compound & system & theory & remark & result \\
\hline
neutral Zn atom interacting with a neutral Sb atom in vacuum & lowest electronic state found, unrestricted calculation & scalar-relativistic MP2 & unlike r2SCAN's & twice the total spin projection (2S_z) at 2.2 Å 3 \\
neutral Na atom interacting with a neutral Tl atom in vacuum & lowest electronic state found, unrestricted calculation & scalar-relativistic PBE0 & unlike r2SCAN's & twice the total spin projection (2S_z) at 2.6 Å 0.00; twice the total spin projection (2S_z) at 2.8 Å 0.00 \\
reaction Rh(cod)(Cp)* → Rh(Cp)* + cod* on Rh(111) precovered with 5.1 O per nm² & 1.57 nm² cell, cod: 1,5-cyclooctadiene & rev-vdW-DF2 & this method missed its lab check on clean surfaces' barriers; DFT didn't follow the whole path; the clean surface's value is doubtful & ΔE$_{TS}$ relative to the clean surface (gas-phase reference for both) -0.01 eV \\
H-covered Si(111) surface, apart from the reacting sites & reaction BCl3(g) → BCl2* + Cl* (dissociative adsorption) at two neighbouring top atoms (bare Si and bare Si), periodic surface cell, 1.15 nm² & r2SCAN+rVV10 & not checked against measurements & energy of the product relative to the separated reactants -2.60 eV \\
antipolar o-phase of ZrO$_2$ with space group P 2_1/b 2_1/c 2_1/a (Pbca) & epitaxially strained to the (001) plane of the polar phase at +1% biaxial strain, in its own lowest-energy orientation & r2SCAN+rVV10 & not checked against measurements & pseudocubic lattice parameter, shortest axis 4.994 Å; intermediate edge length of the pseudocubic cell 5.111 Å; longest edge of the pseudocubic cell 5.323 Å \\
InGaZnO$_4$ (amorphous) & O atom (bonded to 3 In and 1 Zn; 3.36 Å from the defect) at interstitial H (charge +1; as a hydroxyl; nearest metals Ga at 2.4 Å, Ga at 2.6 Å, In at 2.7 Å, In at 2.8 Å and In at 2.8 Å) & LAK on r2SCAN geometries & such values missed their lab check; a learned potential made the glass & ¹⁷O C_Q 3.42 MHz \\
interstitial F in amorphous Ga-Zn oxide (Ga:Zn = 5:1) & at a site where it rests at charge -1 as a fluoride ion, with F bonded to Ga at 1.87 Å, Fermi level at the conduction band minimum, against ½F2 & r²SCAN & a learned potential made the glass; not checked against measurements; one site in one model & energy required to form the defect in charge state -1 -3.50 eV \\
Ce-doped antipolar orthorhombic Pbca HfO$_2$ with 6.25% of the cation sites occupied by Ce & polar-phase (111) in-plane lattice, ε$_∥$ = +2%, this phase in its lowest-energy epitaxial orientation, single quasirandom Hf$_{30}$Ce$_2$O$_{64}$ supercell & r2SCAN+rVV10 & not checked against measurements & energy relative to the polar orthorhombic Pca2_1 film -9.3 meV per formula unit \\